Calculated properties

Calculations on Mo$_8$V (I4/mmm) with r2SCAN yield a volume of 15.4 Å³ per atom.
Calculations on Sc2Zn16Ge (R3m) with r2SCAN yield a volume of 15.1 Å³ per atom.
With r2SCAN, we obtain for Fe$_6$Ge$_2$Si (P-62m) a volume of 12.2 Å³ per atom.
With r2SCAN, we obtain for Zn$_2$Ca$_3$Sr$_2$ (C2/m) a volume of 36.5 Å³ per atom.